At the PBE level, hexagonal diamond Sn (P63/mmc) shows an a-axis length of 4.688 Å, a length of lattice vector c of 7.703 Å, a volumetric mass density of 5.378 g/cm3, an average nearest-neighbor distance ⟨d_NN⟩ of 2.873 Å and a shortest distance between non-H atoms of 2.873 Å. When Sn (white, tetragonal, I41/amd) is measured, the density is 7.31 g/cm³ (298 K). At the PBE level, neutral H in an interstitial position in NbC (P63/mmc, No. 194) (36-atom cell) shows an average DOS within approximately ±0.4 eV of the Fermi level of 0.452 states/eV per atom. According to GFN1-xTB (tight binding), P at the C position (site 4 of 6) in NbSi5C6 (P3m1, No. 156) (1 in 24) has an average DOS within approximately ±0.4 eV of the Fermi level of 0.299 states/eV per atom. According to PBEsol, In6Sn (C2/m, No. 12) has an a-axis length of 22.48 Å, a b-axis length of 4.961 Å, a length of lattice vector c of 3.244 Å, a volumetric mass density of 7.437 g/cm3, an average nearest-neighbor distance ⟨d_NN⟩ of 3.198 Å and an angle between the a and c axes of the conventional cell of 94.52 degrees.